DFT results

compound & system & functional & remark & activation energy (E$_a$) relative to the adsorbed reactant state [eV] & TS energy vs. gas-phase reactant [eV] \\
\hline
reaction Ru(C6H6)(chd)* → Ru(C6H6)* + chd* on Ru(0001) precovered with 7.5 H per nm² & 1.59 nm² cell, chd: 1,3-cyclohexadiene & r2SCAN+rVV10//rev-vdW-DF2 & the same calculation in rev-vdW-DF2 missed its lab check on clean surfaces' barriers; only an estimate, as no saddle converged & 3.64 & 1.65 \\